Calculated properties

Q: What does r2SCAN give for TlLaW2O8 (C2/m)?
A: The occupation n_6s per Tl atom is 1.9, the band center ε_6s − E_VBM of occupied Tl states is -2.53 eV, the occupation n_6p per Tl atom is 0.5, the band center ε_6p − E_VBM of occupied Tl states is -3.20 eV, the occupation n_5d per La atom is 1.0 and the band center ε_5d − E_VBM of occupied La states is -3.67 eV.

Task: estimate the r2SCAN result for tetragonal Ba₂CuO₄ (I4/mmm, no. 139).
Answer: hyperbolic bandwidth 0.72 eV and avg. Im ε_inter for λ from 800 to 2500 nm 5.4